DFT results

## tetragonal Sr₂Au₄ZnGe₃ (strontium gold zinc germanide) [P-4m2], neutral Ge vacancy (5-fold site), pure-element reservoirs, 30-atom supercell
r²SCAN+D3(BJ)-ATM results
remark: doubtful: it includes the strain energy of another functional's geometry
ΔE_f: 1.15 eV

## tetragonal Mg₄IrCu₃ intermetallic [P4/mmm], neutral Ir vacancy, pure-element reservoirs, 32-atom supercell
PET-OMat-S (machine-learned potential) results
ΔE_f: 0.97 eV

## Ti5NbC3N3 [P3m1], neutral Ti vacancy (site 4 of 5), 48-atom cell, from the pure elements
r2SCAN results
ΔE_f: 5.34 eV

## Chevrel-phase EuMo₆Se₈, neutral Se vacancy (3-fold site), pure-element reservoirs, 30-atom supercell
PBEsol results
ΔE_f: 2.84 eV

## Fe7Rh [Im-3m], neutral Rh vacancy, 32-atom cell, Rh-rich
r2SCAN results
ΔE_f: 2.62 eV

## Ag6Cu [I4/mmm], neutral Ag vacancy (site 2 of 3), 35-atom cell, Cu-rich
PET-MAD-S 1.6 (machine-learned potential) results
ΔE_f: 0.95 eV

## orthorhombic TiNbW₂Al₁₂ intermetallic [Pmmm], neutral Al vacancy (site 1 of 6), pure-element reservoirs, 32-atom supercell
HSE06 results
remark: doubtful: it includes the strain energy of another functional's geometry
ΔE_f: 0.79 eV

## orthorhombic As6 In8 P1 Sb1 [Fmm2], neutral P on the In site (next to 4 As), pure-element reservoirs, 32-atom supercell
PBEsol results
ΔE_f: 2.02 eV

## tetragonal MgCoNi₂N (magnesium cobalt nickel nitride) [P4/mmm], neutral N vacancy, pure-element reservoirs, 30-atom supercell
MACE-MPA-0 (machine-learned potential) results
ΔE_f: 0.88 eV

## triclinic Al1 Ga3 N2 P2 [P1], neutral Al vacancy (4-fold site), pure-element reservoirs, 32-atom supercell
PET-MAD-S 1.6 (machine-learned potential) results
ΔE_f: 2.62 eV

## triclinic Re2 Se1 Te3 [P-1], neutral O interstitial, pure-element reservoirs, 36-atom supercell
rVV10 results
ΔE_f: -0.68 eV

## tetragonal W₃MoSi₈ (tungsten molybdenum silicide) [P4/mmm], neutral Si vacancy (site 3 of 4), pure-element reservoirs, 48-atom supercell
r2SCAN results
ΔE_f: 2.58 eV

## rhombohedral Zr₂RuZn₃ intermetallic [R-3m], neutral Zn vacancy, pure-element reservoirs, 24-atom supercell
PET-MAD-S 1.6 (machine-learned potential) results
ΔE_f: 2.19 eV

## Hf4ZnN2S [P-6m2], neutral N vacancy, 32-atom cell, from the pure elements
HSE06 results
remark: doubtful: it includes the strain energy of another functional's geometry
ΔE_f: 3.98 eV

## hexagonal Cu₆InGa intermetallic [P-6m2], neutral In on the Cu site (site 2 of 2), pure-element reservoirs, 24-atom supercell
HSE06 results
remark: doubtful: it includes the strain energy of another functional's geometry
ΔE_f: 0.90 eV

## orthorhombic VNbO₄ (vanadium niobium oxide) [Pmma], neutral Nb vacancy, pure-element reservoirs, 24-atom supercell
PBEsol results
ΔE_f: 2.75 eV

## tetragonal La₂Pd₃AgP₄ (lanthanum palladium silver phosphide) [P-4m2], neutral Pd vacancy (4-fold site), pure-element reservoirs, 40-atom supercell
r²SCAN+SOC results
ΔE_f: 1.18 eV

## monoclinic Ca₃Pt₂Ge₃ (calcium platinum germanide) [P2₁/m], neutral Ge vacancy (9-fold site), pure-element reservoirs, 32-atom supercell
r2SCAN results
ΔE_f: 1.92 eV

## tetragonal Ta₂Pt₉Ni intermetallic [P4/mmm], neutral Ta on the Pt site (site 1 of 4), pure-element reservoirs, 24-atom supercell
r2SCAN results
ΔE_f: -1.14 eV

## cubic MoMn₂Co intermetallic [Fm-3m], neutral Mo vacancy, pure-element reservoirs, 32-atom supercell
PET-OMat-S (machine-learned potential) results
ΔE_f: 1.83 eV

## trigonal AlGaN₂ (aluminum gallium nitride) [P3m1], neutral N vacancy (next to 1 Al and 3 Ga), pure-element reservoirs, 32-atom supercell
PET-OMat-S (machine-learned potential) results
ΔE_f: 3.16 eV

## MgHgZn3Te5 [Cm], neutral Zn vacancy (site 2 of 3), 30-atom cell, from the pure elements
AM05 results
remark: doubtful: it includes the strain energy of another functional's geometry
ΔE_f: 2.35 eV

## tetragonal Ta₃Au intermetallic [P4/mmm], neutral Au vacancy, 32-atom supercell, Ta-rich conditions
OFR2 results
remark: doubtful: it includes the strain energy of another functional's geometry
ΔE_f: 2.34 eV

## hexagonal ScHfZr₆ intermetallic [P-6m2], neutral Zr self-interstitial, pure-element reservoirs, 24-atom supercell
HSE06 results
remark: doubtful: it includes the strain energy of another functional's geometry
ΔE_f: 3.48 eV